Simulation summary

[DFT (r2SCAN)] cubic C (Fd-3m), Bi_C at the (111) intrinsic stacking fault, charge 0, with its carrier, as in a heavily doped crystal: magnetic moment of Bi at the site nearest the fault plane = 0.15 μ_B, μ(Bi) far from the fault = 0.14 μ_B
[r2SCAN+rVV10 in VASP] Bi_4/ML-WS2 (ML = monolayer), lowest form found, unreacted with the surface (remark: this method missed its lab check): cluster binding energy per atom with respect to atoms in vacuum (> 0 if bound) = 2.12 eV
[DFT (r2SCAN)] In2O3 in the amorphous phase, In atom (with a share of the trapped electrons; neighbours O at 2.21, 2.22, 2.24, 2.29 and 2.49 Å; nearest metal In at 2.99 Å; 1.98 Å from the defect) at an O vacancy with one H 2.5 Å away (charge -1; as H on metal; the missing O was bonded to 3 In; the metals nearest to the vacant site are In at 1.7 Å, In at 2.0 Å, In at 2.5 Å, In at 3.3 Å and In at 4.0 Å) (remark: not checked against measurements; a learned potential made the glass; it may ionize in a larger cell; metals trap two of the electrons, and in HSE06 such forms are almost never as stable as charge +1; without the cell's charged background, about 0.2 eV higher per unit of positive charge; with the core hole its sign may differ): ΔE_B(In 1s, initial state) with respect to the pristine-film In average = 0.42 eV, defect-induced initial-state shift in the In 1s binding energy of the same atom = 0.40 eV
[one-shot HSE06 on r2SCAN+rVV10 orbitals and geometries] free-standing Hf0.5Zr0.5O2 slab (parent phase: tetragonal P42/nmc, orientation: (101), cation layers: 6), indexed on a 3.6 × 3.6 × 5.2 Å cell, Hf and Zr in alternate planes, bare, doped with 2 Ga for Hf and 1 O vacancy per 45 Å² cell, dopants in the second cation layer (remark: not checked against measurements; the doped film is only metastable; the k-mesh can miss a band edge): ionization energy of the surface near the dopants = 7.07 eV, far-side ionization potential (IP) = 7.89 eV, electron affinity E_ea of the film face nearer the dopant atoms = 2.23 eV, χ (surface far from the dopants) = 3.04 eV, computed VBM–CBM gap (counting any surface states) = 4.85 eV
[RPBE at r2SCAN's lattice] alpha-Al2O3, Zn_Al–C_Al, charge +1, C1 symmetry, local vibrational mode: the highest of 3, mainly a stretch of O-C (remark: its lab check passed, but had no case like this): harmonic vibrational frequency = 1422 cm^-1
[HSE06 on r2SCAN geometries] In-Zn-O in the amorphous phase (In:Zn at. ratio 5:1), O atom (bonded to 2 In and 2 Zn at 1.98 to 2.40 Å), defect-free, quenched sample 7 (remark: such values missed their lab check; a learned potential made the glass; the sign means little, as η is near 1): oxygen-17 quadrupolar coupling C_Q = 2.42 MHz
[DFT (r2SCAN)] a Ga vacancy near the interface of pseudomorphic In0.5Ga0.5As on InP(001), 2.3 Å into the In0.5Ga0.5As from interface 1, at a site bonded to 4 As (remark: one site in one model; a metastable level in HSE06; the defect moves or rebonds away from this site; not converged with the cell's size; the same calculation in HSE06 missed its lab check): thermodynamic charge transition level ε(-1/-2) referenced to the In0.5Ga0.5As valence band maximum = 0.09 eV
[DLPNO-CCSD(T)/CBS//B3LYP-D4 plus ωB97M-V/SMD solvation with no outer waters] formation of [Sn(C2H8NO)2(OH)2]²⁺ from [Sn(C2H8NO)(OH)(H2O)3]²⁺ and C2H7NO with release of 2 H2O in aqueous solution, ligand, in any protonation state: ethanolamine (remark: the same calculation in ωB97M-V/SMD missed its lab check; the method's mean absolute error on like measurements is 9.5 log units): lg K for complex formation at 25 °C = 7.8
[r2SCAN on HSE06 geometries] wurtzite AlN (P63mc), Y_Al–B_Al, charge +1, spin 1/2, about Cs symmetry, nucleus: Al with 4 N at 1.85 to 1.91 Å, 1.91 Å from the atom with the most spin, mean of 2 alike: N↑ − N↓ in the atom's Voronoi cell = -0.002 electrons
[HSE06 ΔSCF] SiO2 on polar GaN surfaces, N atom (bonded to 1 Si at 1.89 Å and 3 Ga at 1.95 to 2.00 Å; bonded to the added Si; 1.3 Å into the GaN from the interface at the Ga face (0001) of GaN) at a Ga dangling bond (backed by three N) with Si in place of the Ga (charge 0; 0.6 Å into the GaN from the interface at the Ga face (0001) of GaN) in a stack (remark: atoms' shifts narrowly missed their lab check; one small model of the interface): N 1s BE shift (reference: mean line position inside defect-free GaN) = -0.28 eV
[PW6B95-D3(BJ)//ωB97X-D3(BJ)] homogeneous gas reaction in which Ir(CH2CHCH2)(CO)3 oxidatively adds N2H4 to afford Ir(CH2CHCH2)(NH2)2(CO)3 (remark: the same calculation in ωB97M-V missed its lab check on activation energies): activation enthalpy at 298 K relative to the separated reactants on the singlet surface = 234.9 kJ/mol
[r2SCAN + T-matrix and Boltzmann transport] rhombohedral ZnInGaO4 (R3m), point defect Hf_Zn, ordered model, charge +2, no free-carrier scattering, 1e20 defects/cm³ (remark: this method missed its lab check on dopants that give free carriers; the real, disordered material conducts heat much less well): avg. phonon-defect scattering rate (ΔM only, f = 1.5 THz) = 3.4 ns⁻¹